Simulation summary

amorphous SiO2 with 4.1 F per nm², etch step (*O)SiF3 + CF2(g) → SiF3-CF2-*O (CF2 inserting into the Si-O back bond; once the site has reacted with 2 HF), at a site with one Si that starts bonded to F at 1.56, F at 1.57, F at 1.57 and O at 1.60 Å, whose 1.60 Å bond breaks, 1.45 nm² cell by HSE06-D3(BJ)//r2SCAN+rVV10 (remark: not checked against measurements; one patch of a glass that a learned potential made; one site of one small amorphous model; the surface is metastable, as it has a lower form) → E<sub>ads</sub> of the reactant (negative if bound) -0.23 eV, reaction energy from separated reactants to product -0.41 eV